Simulation summary

Compound	Case	Functional	Remark	Result
CH3C(C)O* + O* → CH2C(C)O* + OH* step on the (110) surface of Mo	-	harmonic transition-state theory on RPBE//rev-vdW-DF2	-	log10 of the forward rate constant in s⁻¹ at 200 °C, per site at unit coverages -3.8; log10 of the forward rate constant in s⁻¹ at 300 °C, per site at unit coverages -1.0; log10 of the forward rate constant in s⁻¹ at 400 °C, per site at unit coverages 1.0; 300 °C reverse rate constant per site at unit coverages, log10(k/s⁻¹) 8.6
the reaction SiFN(CH3)2* → SiN(CH3)2* + F* on Ni/Si-terminated NiSi(111)	-	harmonic transition-state theory on rev-vdW-DF2	this method missed its lab check on barriers; the surface itself rearranges	log10 k_fwd (s⁻¹) at 200 °C 3.8; log10 k_fwd (s⁻¹) at 300 °C 5.5; log10 k_fwd (s⁻¹) at 400 °C 6.7
N2* dissociation to 2 N* on Ir(211) pre-covered with 11.0 F atoms/nm²	supercell area of 1.09 nm²	harmonic transition-state theory on r2SCAN+rVV10//rev-vdW-DF2	the same calculation in rev-vdW-DF2 missed its lab check on clean surfaces' barriers; the layer rearranges into a higher form than its reference, and a lower one may exist; the barrier may be too high, as the path starts above the reactants' lowest state	log10 k_fwd (s⁻¹) at 200 °C -9.3; log10 k_fwd (s⁻¹) at 300 °C -5.6; log10 k_fwd (s⁻¹) at 400 °C -3.0; 300 °C reverse rate constant per site at unit coverages, log10(k/s⁻¹) 10.4
step in which adsorbed IrCl(CO)3 and adsorbed AlH2 react to give adsorbed Ir(CO)3 and adsorbed AlH2Cl on Al/Ir-terminated IrAl(110)	-	harmonic transition-state theory on rev-vdW-DF2	this method missed its lab check on barriers; a bond is so stretched that an adsorbate may be little more than its pieces; the barrier may be far too high, as the path may not begin at the reactant's lowest pose; only an estimate, as no saddle converged	log10 of the forward rate constant in s⁻¹ at 200 °C, per site at unit coverages 3.4; log10 of the forward rate constant in s⁻¹ at 300 °C, per site at unit coverages 5.1; log10 of the forward rate constant in s⁻¹ at 400 °C, per site at unit coverages 6.2; 300 °C reverse rate constant per site at unit coverages, log10(k/s⁻¹) -8.1